Simulation summary

free-standing 1H-WSe2 monolayer with one top-face Se monovacancy and a single S atom on the sheet; r2SCAN+rVV10 (remark: bonds of the sheet break open; the atom probably desorbs more easily than it passes); zero-point correction to the barrier to pass through the sheet from where it lands (from above) -0.02 eV
single F atom on freestanding graphene with one N-substituted nanopore (six-carbon ring removed, all 6 rim C atoms replaced); r2SCAN+rVV10; ZPE correction to the penetration barrier, from the adsorbed state -0.05 eV